Simulation summary

[transition-state theory on optB88-vdW//r2SCAN+rVV10] a-HfO₂ with an OH site density of 6.7 sites/nm², reaction C6H13S* + H* → HexSH at a full inhibitor layer of hexanethiol (bound by HexSH + OH* → C6H13S* + H2O; 4.2 per nm²), surface cell area 1.19 nm² (remark: r2SCAN+rVV10 missed its lab check on layers' densities and losses; one patch of a glass that a learned potential made; the loss may only thin the layer): common logarithm of the net per-site reaction rate in s⁻¹ at 150 °C, competition from other reactions ignored = 3.5, common logarithm of the net per-site reaction rate in s⁻¹ at 250 °C, competition from other reactions ignored = 6.5, common logarithm of the net per-site reaction rate in s⁻¹ at 350 °C, competition from other reactions ignored = 8.4, common logarithm of the net per-site reaction rate in s⁻¹ at 450 °C, competition from other reactions ignored = 9.8
[transition-state theory on optB88-vdW//r2SCAN+rVV10] a-Ta₂O₅ with an OH site density of 4.7 sites/nm², reaction O-[C3H9Si]* + MoCl5 → O-MoCl4* + [C3H9Si]Cl at a full inhibitor layer of (dimethylamino)trimethylsilane (bound by SiMe3(NMe2) + H* → SiC3H9* + C2H7N; 3.9 per nm²), 10 Pa gas pressure, 1.27 nm² cell (remark: not checked against measurements; a higher saddle may lie on the way; an unconfirmed saddle; one patch of a glass that a learned potential made; other bonds change too; the slab has a lower form; with estimated vibrations): common logarithm of the net per-site reaction rate in s⁻¹ at 250 °C, competition from other reactions ignored = -22.8, common logarithm of the net per-site reaction rate in s⁻¹ at 400 °C, competition from other reactions ignored = -17.7, common logarithm of the net per-site reaction rate in s⁻¹ at 550 °C, competition from other reactions ignored = -14.5
[transition-state theory on rev-vdW-DF2//r2SCAN+rVV10] amorphous SiO2 with 4.1 OH per nm², reaction O-H* + HfCp2Cl2 → O-Hf(C5H5)Cl2* + CpH (HfCp2Cl2 = dichlorobis(cyclopentadienyl)hafnium) at a full inhibitor layer of acetic acid (bound by AcOH + OH* → C2H3O2* + H2O; 3.4 per nm²), 1.45 nm² cell, gas at 10 Pa (remark: not checked against measurements; a spectator ligand has slipped on or left its metal; one patch of a glass that a learned potential made; the slab has a lower form; with estimated vibrations): common logarithm of the net per-site reaction rate in s⁻¹ at 150 °C, competition from other reactions ignored = -33.4, common logarithm of the net per-site reaction rate in s⁻¹ at 250 °C, competition from other reactions ignored = -27.7, common logarithm of the net per-site reaction rate in s⁻¹ at 350 °C, competition from other reactions ignored = -23.7
[transition-state theory on r2SCAN+rVV10] hydroxylated monoclinic ZrO2(-111), with 4.5 bridging OH per nm², reaction O-H* + Ru(tmm)(CO)3 → O-Ru(CO)3(tmm·H)* (Ru(tmm)(CO)3 = tricarbonyl(trimethylenemethane)ruthenium), 1.33 nm² cell, gas at 10 Pa (remark: this method missed its lab check on sticking probabilities; a lower path may exist; the product can fall back, so it assumes a further step that takes 1 s; with estimated vibrations): common logarithm of the net per-site reaction rate in s⁻¹ at 150 °C, competition from other reactions ignored = -6.8, common logarithm of the net per-site reaction rate in s⁻¹ at 250 °C, competition from other reactions ignored = -8.1, common logarithm of the net per-site reaction rate in s⁻¹ at 350 °C, competition from other reactions ignored = -8.9, common logarithm of the net per-site reaction rate in s⁻¹ at 450 °C, competition from other reactions ignored = -9.6
[transition-state theory on optB88-vdW//r2SCAN+rVV10] amorphous Si3N4 with 4.3 NH2 and 4.3 NH per nm², reaction N-[C4H8O]* + HfCp2Me2 → N-Hf(C5H5)2Me* + [C4H8O]Me* (HfCp2Me2 = bis(cyclopentadienyl)dimethylhafnium) at a full inhibitor layer of butanal (bound by butanal → C4H8O*; 0.9 per nm²), 1.16 nm² cell, gas at 10 Pa (remark: not checked against measurements; a structure isn't fully relaxed; from a constrained structure, not a true saddle; its edge-sharing tetrahedra may be unusually reactive; one patch of a glass that a learned potential made; the final products' energy is unknown; the slab has a lower form; with estimated vibrations): common logarithm of the net per-site reaction rate in s⁻¹ at 150 °C, competition from other reactions ignored = -44.1, common logarithm of the net per-site reaction rate in s⁻¹ at 250 °C, competition from other reactions ignored = -36.2, common logarithm of the net per-site reaction rate in s⁻¹ at 350 °C, competition from other reactions ignored = -30.9
[transition-state theory on rev-vdW-DF2//r2SCAN+rVV10] bare W(110) surface, reaction [C2H3O2]* + Mo(CO)6 → [C2H3O2]Mo(CO)5* + CO at a full inhibitor layer of acetic acid (bound by AcOH → C2H3O2* + ½ H2; 7.4 per nm²), less one molecule per cell,, 10 Pa gas pressure, 1.48 nm² cell (remark: not checked against measurements; a lower path may exist; with estimated vibrations): common logarithm of the net per-site reaction rate in s⁻¹ at 150 °C, competition from other reactions ignored = -23.8, common logarithm of the net per-site reaction rate in s⁻¹ at 250 °C, competition from other reactions ignored = -19.7, common logarithm of the net per-site reaction rate in s⁻¹ at 350 °C, competition from other reactions ignored = -17.0
[transition-state theory on rev-vdW-DF2//r2SCAN+rVV10] bare Mo(110), reaction [C6H5N]H* + InMe3 → [C6H5N]InMe2* + CH4 (InMe3 = trimethylindium) at a full inhibitor layer of aniline (bound by aniline → C6H6N* + ½ H2; 2.6 per nm²), 1.54 nm² cell, gas at 10 Pa (remark: not checked against measurements; its electronic state is in doubt; with estimated vibrations): common logarithm of the net per-site reaction rate in s⁻¹ at 150 °C, competition from other reactions ignored = -10.3, common logarithm of the net per-site reaction rate in s⁻¹ at 250 °C, competition from other reactions ignored = -8.6, common logarithm of the net per-site reaction rate in s⁻¹ at 350 °C, competition from other reactions ignored = -7.5
[transition-state theory on rev-vdW-DF2//r2SCAN+rVV10] bare Ru(0001) surface, reaction HfCp2Cl2 → C10H9Cl2Hf* + H* (by C-H scission; HfCp2Cl2 = dichlorobis(cyclopentadienyl)hafnium) at a full inhibitor layer of bis(dimethylamino)dimethylsilane (bound by SiMe2(NMe2)2 → SiC6H17N2* + ½ H2; 1.9 per nm²), 10 Pa gas pressure, 1.57 nm² cell (remark: not checked against measurements; an unconfirmed saddle; assumes that the H is carried off; the inhibitors move aside, over an unknown barrier; with estimated vibrations): common logarithm of the net per-site reaction rate in s⁻¹ at 150 °C, competition from other reactions ignored = -13.3, common logarithm of the net per-site reaction rate in s⁻¹ at 250 °C, competition from other reactions ignored = -11.1, common logarithm of the net per-site reaction rate in s⁻¹ at 350 °C, competition from other reactions ignored = -9.5
[transition-state theory on HSE06-D3(BJ)//r2SCAN+rVV10] a-Al₂O₃ with an OH site density of 7.2 sites/nm², reaction O-[C4H12NSi]* + MoCp2H2 → O-MoH(C5H5)2* + [C4H12NSi]H (MoCp2H2 = bis(cyclopentadienyl)dihydridomolybdenum) at a full inhibitor layer of bis(dimethylamino)dimethylsilane (bound by SiMe2(NMe2)2 + H* → SiC4H12N* + C2H7N; 1.8 per nm²), less one molecule per cell,, 10 Pa gas pressure, 1.11 nm² cell (remark: not checked against measurements; from a constrained structure, not a true saddle; one patch of a glass that a learned potential made; the slab has a lower form; with estimated vibrations): common logarithm of the net per-site reaction rate in s⁻¹ at 150 °C, competition from other reactions ignored = -28.5, common logarithm of the net per-site reaction rate in s⁻¹ at 250 °C, competition from other reactions ignored = -22.7, common logarithm of the net per-site reaction rate in s⁻¹ at 350 °C, competition from other reactions ignored = -19.3
[transition-state theory on rev-vdW-DF2//r2SCAN+rVV10] bare Cu(111), reaction [C6H6N]* + Hf(MeCp)2Me(OMe) → Me* + [C6H6N]Hf(MeCp)2(OMe) (Hf(MeCp)2Me(OMe) = methoxo(methyl)bis(methylcyclopentadienyl)hafnium) at a full inhibitor layer of aniline (bound by aniline → C6H6N* + ½ H2; 5.4 per nm²), 1.48 nm² cell, gas at 10 Pa (remark: not checked against measurements; a surface atom is drawn up, over an unknown barrier; an inhibitor lifts off the surface, over an unknown barrier; from a constrained structure, not a true saddle; its electronic state is in doubt; the final products' energy is unknown; with estimated vibrations): common logarithm of the net per-site reaction rate in s⁻¹ at 150 °C, competition from other reactions ignored = -27.2, common logarithm of the net per-site reaction rate in s⁻¹ at 250 °C, competition from other reactions ignored = -22.7, common logarithm of the net per-site reaction rate in s⁻¹ at 350 °C, competition from other reactions ignored = -19.5
[transition-state theory on HSE06-D3(BJ)//r2SCAN+rVV10] amorphous WO3 with 4.1 OH per nm² (a model of tungsten's native oxide), reaction BuSH → SBu* + H* (by S-H scission; BuSH = butanethiol), 1.46 nm² cell, gas at 10 Pa (remark: r2SCAN+rVV10 missed its lab check on sticking probabilities; one patch of a glass that a learned potential made; the product can fall back, so it assumes a further step that takes 1 s; with estimated vibrations): common logarithm of the net per-site reaction rate in s⁻¹ at 150 °C, competition from other reactions ignored = -9.6, common logarithm of the net per-site reaction rate in s⁻¹ at 250 °C, competition from other reactions ignored = -10.3, common logarithm of the net per-site reaction rate in s⁻¹ at 350 °C, competition from other reactions ignored = -10.8, common logarithm of the net per-site reaction rate in s⁻¹ at 450 °C, competition from other reactions ignored = -11.1
[transition-state theory on HSE06-D3(BJ)//r2SCAN+rVV10] a-TiO₂ with an OH site density of 4.1 sites/nm², reaction C5H7O2* + H2O → Hacac + OH* at a full inhibitor layer of acetylacetone (enol) (bound by Hacac + OH* → C5H7O2* + H2O; 2.0 per nm²), 10 Pa gas pressure, 1.46 nm² cell (remark: r2SCAN+rVV10 missed its lab check on layers' densities and losses; one patch of a glass that a learned potential made; the loss may only thin the layer): common logarithm of the net per-site reaction rate in s⁻¹ at 150 °C, competition from other reactions ignored = -2.6, common logarithm of the net per-site reaction rate in s⁻¹ at 250 °C, competition from other reactions ignored = -0.9, common logarithm of the net per-site reaction rate in s⁻¹ at 350 °C, competition from other reactions ignored = -0.2, common logarithm of the net per-site reaction rate in s⁻¹ at 450 °C, competition from other reactions ignored = 0.0